compound  system  functional  remark  initial-state O 1s core-level shift (CLS) from the mean O binding energy in the defect-free film [eV]  initial-state contribution to the O 1s binding energy shift, referenced to the same atom with no defect present [eV]
amorphous InGaZnO4 of low density (5.53 g/cm³)  O atom (bonded to 1 In and 2 Ga; 3.86 Å from the defect) at an O vacancy (charge +2; the missing O was bonded to 3 In and 1 Zn; nearest metals In at 2.2 Å, In at 2.4 Å, In at 2.8 Å, In at 3.3 Å and Zn at 3.5 Å)  r2SCAN meta-GGA  not checked against measurements; a learned potential made the glass; includes a lasting rearrangement of the glass; without the cell's charged background, about 0.2 eV higher per unit of positive charge; with the core hole its sign may differ  1.07  0.32
a-In–Ga–Zn–O with cation ratio In:Ga:Zn = 1:2:1  O atom (neighbours Ga at 1.86 Å (which has 5 O), Zn at 1.91 Å (4 O), In at 2.06 Å (5 O); 2.53 Å from the defect) at an O vacancy (charge +2; the missing O was bonded to 1 In and 2 Ga; nearest metals In at 1.8 Å, Ga at 1.9 Å, Ga at 2.2 Å, Ga at 3.5 Å and Zn at 3.7 Å)  r2SCAN meta-GGA  not checked against measurements; a learned potential made the glass; includes a lasting rearrangement of the glass; without the cell's charged background, about 0.2 eV higher per unit of positive charge; with the core hole its sign may differ  -0.51  -0.92
amorphous In-Ga-Zn oxide (In:Ga:Zn = 2:1:1)  O atom (bonded to 3 In and 1 Zn; 3.13 Å from the defect) at an O vacancy (charge 0; the missing O was bonded to 2 In and 2 Zn; nearest metals Zn at 1.6 Å, In at 1.9 Å, In at 2.2 Å, Zn at 2.4 Å and In at 3.5 Å)  r2SCAN meta-GGA  not checked against measurements; a learned potential made the glass; with the core hole its sign may differ  0.45  0.34
a-In–Ga–Zn–O with cation ratio In:Ga:Zn = 2:1:2  O atom (bonded to 2 Ga and 1 Zn; 3.09 Å from the defect) at interstitial H (charge -1; as a hydroxyl; nearest metals Zn at 2.5 Å, In at 2.7 Å, Ga at 2.7 Å, Ga at 2.9 Å and Ga at 3.0 Å)  r2SCAN meta-GGA  not checked against measurements; a learned potential made the glass; it may ionize in a larger cell; metals trap two of the electrons, and in HSE06 such forms are almost never as stable as charge +1; includes a lasting rearrangement of the glass; without the cell's charged background, about 0.2 eV higher per unit of positive charge; with the core hole its sign may differ  0.06  -0.04